Calculated properties

At the ωB97M-V/SMD//B3LYP-D4 with no outer waters level, aqueous [Co(C2H5O7P2)(H2O)3] (octahedral, quintet, ligand bound by 1 alcohol O and 2 phosphoryl O, protonated at phosphoryl O ×2; ligand, in any protonation state: 1-hydroxyethane-1,1-diphosphonate) (remark: a ligand is largely a radical, so the oxidation state is only formal) shows an intrinsic atomic orbital charge on Co of 1.43 e, an intrinsic atomic orbital charge on the 1-hydroxyethane-1,1-diphosphonate ligand of -1.70 e, a mean intrinsic atomic orbital charge per water ligand of 0.09 e, an intrinsic atomic orbital charge on the most positive H of 0.440 e and a spin population on Co of 2.80.